- orthorhombic Ti3NbSi2 (titanium niobium silicide) (Cmcm): DFT (PBEsol) density of electronic states g(E) within roughly 0.4 eV on either side of the Fermi level 0.599 states/eV per atom
- hexagonal Ti5Pb3 intermetallic (P63/mcm): TPSS density of electronic states g(E) within roughly 0.4 eV on either side of the Fermi level 1.028 states/eV per atom
- tetragonal Ta2Ir5RuGe4 (tantalum iridium ruthenium germanide) (I4/mmm): mBEEF density of electronic states g(E) within roughly 0.4 eV on either side of the Fermi level 0.414 states/eV per atom
- TaMnSe5 (P21/m): rVV10 (remark: not the ground state) density of electronic states g(E) within roughly 0.4 eV on either side of the Fermi level 0.406 states/eV per atom, spin polarisation in the vicinity of the Fermi level 21.78 %, highest spin moment of any atom 3.428 Bohr magnetons
- tetragonal Ti2Ru4Ni2Al3Si (I4mm), -3% biaxial strain in the (001) plane: DFT (r2SCAN) density of electronic states g(E) within roughly 0.4 eV on either side of the Fermi level 0.408 states/eV per atom, energy relative to the unstrained structure 34.75 meV per atom, average in-plane stress (tensile positive) -14.36 GPa
- Ti5SSe5Te4 (P3m1): r2SCAN+D3(BJ) density of electronic states g(E) within roughly 0.4 eV on either side of the Fermi level 0.434 states/eV per atom
- monoclinic Ag2As2SeS (Pc): TM density of electronic states g(E) within roughly 0.4 eV on either side of the Fermi level 0.436 states/eV per atom
- tetragonal Mn2IrRh2PtAl2 (P-4m2), P-4m2 order with 100% unlike pairs: DFT-LDA density of electronic states g(E) within roughly 0.4 eV on either side of the Fermi level 0.457 states/eV per atom, spin polarisation in the vicinity of the Fermi level 38.51 %, highest spin moment of any atom 3.462 Bohr magnetons
- trigonal PbGe14Si (P3m1): DFT (r2SCAN) density of electronic states g(E) within roughly 0.4 eV on either side of the Fermi level 0.092 states/eV per atom
- monoclinic Ta8Nb2Pd intermetallic (C2/m), +1.6% uniaxial strain along [010], other dimensions held: DFT (r2SCAN) density of electronic states g(E) within roughly 0.4 eV on either side of the Fermi level 0.940 states/eV per atom, energy relative to the unstrained structure 3.756 meV per atom, σ_uniaxial (tensile > 0) 4.327 GPa
- Rb3NiO2 (P42/mnm), +1.5% uniaxial strain along [110]: DFT (PBEsol) density of electronic states g(E) within roughly 0.4 eV on either side of the Fermi level 0.469 states/eV per atom, spin polarisation in the vicinity of the Fermi level -98.02 %, highest spin moment of any atom 0.754 Bohr magnetons, energy relative to the unstrained structure 0.895 meV per atom, σ_uniaxial (tensile > 0) 0.830 GPa
- La3O8 (P-62m): LDA+U density of electronic states g(E) within roughly 0.4 eV on either side of the Fermi level 1.282 states/eV per atom, c11 103.4 GPa, c12 113.3 GPa, c13 2.16 GPa, c33 214.0 GPa, c44 1.22 GPa
- tetragonal MgNi2Si3 (magnesium nickel silicide) (I4/mmm): DFT (PBEsol) density of electronic states g(E) within roughly 0.4 eV on either side of the Fermi level 0.486 states/eV per atom
- orthorhombic AgCu2GaTe4 (silver copper gallium telluride) (Fmm2): DFT (r2SCAN) density of electronic states g(E) within roughly 0.4 eV on either side of the Fermi level 0.560 states/eV per atom
- Ta8Nb2Pt (C2/m): DFT (r2SCAN) density of electronic states g(E) within roughly 0.4 eV on either side of the Fermi level 0.881 states/eV per atom
- orthorhombic Zr2Li3Ga intermetallic (Fmmm): DFT (r2SCAN) density of electronic states g(E) within roughly 0.4 eV on either side of the Fermi level 0.512 states/eV per atom